* B2 rhodium aluminide: WC near-Fermi-level density of states (DOS, window half-width ≈ 0.2 eV) 0.300 states/eV per atom, average v_F 5.340 10⁵ m/s, direction-averaged Drude plasma frequency 4.924 eV, orientation-averaged ρλ product 16.93 10⁻¹⁶ Ω m²
* Cs2NaRhI4Br2 in C2/m: r2SCAN+D3(BJ) minimum optical phonon frequency ω_min at the Γ point (imaginary modes negative) 25.49 1/cm, one-third of the trace of the high-frequency dielectric tensor 3.921, direction-averaged n(0) 1.980